Crystal & Case & Functional & Remark & Minimum removal energy over the sites sampled, any ligands coming from the surface [eV] \\
\hline
initially bare Si(100), with buckled dimers (p(2×2)), after adsorbing 8.5 H per nm² & removal of one surface atom as SiH2(g), 1.18 nm² cell & RPBE//r²SCAN+rVV10 & not checked against measurements; a rebuilt layer, which a real surface needn't reach; an upper bound & 3.82 \\